First-principles data

crystal, symmetry, system, method, remark, result
Ni9 Sc2 V1, P4/mmm, "W_V, site fraction 1/4", GGA-PBEsol, -, density of states within about 0.4 eV of the Fermi level 0.634 states/eV per atom
CoNiCu3, Imm2, -, r²SCAN, -, density of states within about 0.4 eV of the Fermi level 0.565 states/eV per atom; spin polarisation near the Fermi level -46.68 %; largest spin moment on one atom 1.994 μB; energy of mixing from Co2Cu3 and Ni2Cu3 in the Immm structure -12.46 meV/atom
Pt2 Se4 Te2 Zr1, P3m1, "neutral V_Zr, 36-atom supercell", rVV10, -, density of states within about 0.4 eV of the Fermi level 0.315 states/eV per atom
orthorhombic Cu2GeSe3, Imm2, -, GAM, -, density of states within about 0.4 eV of the Fermi level 0.171 states/eV per atom
Co1 Fe4 Ni1 Pd2, P4/mmm, "neutral Fe_Ni, 32-atom supercell", r²SCAN, -, density of states within about 0.4 eV of the Fermi level 0.743 states/eV per atom; spin polarisation near the Fermi level -66.69 %; net spin moment of the cell 62.9 μB; largest spin moment on one atom 3.133 μB
Si2 Ta2 V1, P4/mbm, -, vdW-DF-C09, -, density of states within about 0.4 eV of the Fermi level 0.634 states/eV per atom
Pt2 Sc1 Zn1, P63/mmc, -, r²SCAN+SOC, -, density of states within about 0.4 eV of the Fermi level 0.407 states/eV per atom
As1 Au1 La1, P3m1, "neutral V_La, 27-atom supercell", GGA-PBEsol, -, density of states within about 0.4 eV of the Fermi level 0.499 states/eV per atom
Ag3 Pd1, P63/mmc, "neutral Ag_Pd, 24-atom supercell", HSE, -, density of states within about 0.4 eV of the Fermi level 0.199 states/eV per atom
B2 N1 Rh2 Sr1, I4/mmm, "K_Sr, site fraction 1/5", LDA, -, density of states within about 0.4 eV of the Fermi level 0.355 states/eV per atom
As2 Bi1 Sr5, I4/mcm, "neutral V_Sr (3-fold site), 32-atom supercell", r²SCAN+SOC, -, density of states within about 0.4 eV of the Fermi level 0.241 states/eV per atom
Hf6ZrC3N4, C2/m, "neutral N vacancy (next to 3 Hf and 3 Zr), 42-atom cell", GGA-PBEsol, -, density of states within about 0.4 eV of the Fermi level 0.231 states/eV per atom
La8As4PSe3, R-3m, "Sr substituting for La (next to 3 As and 3 Se), 1 in 16", GGA-PBEsol, -, density of states within about 0.4 eV of the Fermi level 0.321 states/eV per atom
Cu2 Pd2 Sn1, C2/m, "Ni_Pd, site fraction 1/12", GGA-PBEsol, -, density of states within about 0.4 eV of the Fermi level 0.394 states/eV per atom
Ti2Ru3Ga, P-3m1, "neutral Ti-on-Ru antisite (next to 1 Ga, 6 Ru and 7 Ti), 36-atom cell", r²SCAN+SOC, -, density of states within about 0.4 eV of the Fermi level 0.492 states/eV per atom
Mo1 N1 Ta1, P4/nmm, -, LDA, -, density of states within about 0.4 eV of the Fermi level 0.284 states/eV per atom
As6 Mo3 Nb1, Cm, "neutral B_i, 30-atom supercell", HSE, -, density of states within about 0.4 eV of the Fermi level 0.303 states/eV per atom
Ba2 In3 Mg1 Pd4, P-4m2, "neutral V_Pd (site 1 of 3), 30-atom supercell", HSE, -, density of states within about 0.4 eV of the Fermi level 0.465 states/eV per atom
ZnTaF6, Immm, -, GGA-PBEsol, "doubtful: the average over energy may be far from the value at the Fermi level itself, and can even change the other way", density of states within about 0.4 eV of the Fermi level 1.025 states/eV per atom
Al5 Co2, P63/mmc, "Mo_Al (next to 6 Al and 6 Co), site fraction 1/20", LDA, -, density of states within about 0.4 eV of the Fermi level 0.382 states/eV per atom
Si1 Te1 V1, P4/nmm, "Se_Te, site fraction 1/8", rVV10, -, density of states within about 0.4 eV of the Fermi level 0.637 states/eV per atom
L12 TiPt3, -, "Zr_Pt, doped with 8.33% zirconium", GGA-PBEsol, -, density of states within about 0.4 eV of the Fermi level 0.727 states/eV per atom
FeB4, Pnnm, -, v2-sregTM, -, density of states within about 0.4 eV of the Fermi level 0.347 states/eV per atom
Au3 Sr7, P63mc, "Ba_Sr (site 1 of 3), doped with 3.57% barium", r²SCAN+SOC, -, density of states within about 0.4 eV of the Fermi level 0.793 states/eV per atom